Computed values

Ba2AlGa3O8 (space group P3) was studied in PBEsol (remark: doubtful: the cell and its end members may not have kept one structure), where its energy of mixing from BaAl2O4 and BaGa2O4 in the P6322 structure equals 1.938 meV/atom. GaAlBaO₄ (space group #173) was studied in SOGGA11 (remark: doubtful: the cell and its end members may not have kept one structure), where its energy of mixing from BaAl2O4 and BaGa2O4 in the P6322 structure equals 2.752 meV/atom. Ba2Al3GaO8 (space group P3) was studied in PBEsol (remark: doubtful: the cell and its end members may not have kept one structure), where its energy of mixing from BaAl2O4 and BaGa2O4 in the P6322 structure equals 1.841 meV/atom.